Formula, Space group, Functional, ΘD (elastic) [K]
Ca2AsBr, R-3m, PBEsol+D3, 288.3
CNbZr, No. 160, PBEsol, 334.5